NaHg2 [P6/mmm], (10-10) slab, 9.0 Å thin film by PET-OMAD-S (machine-learned potential) → surface formation energy 0.57 J m⁻²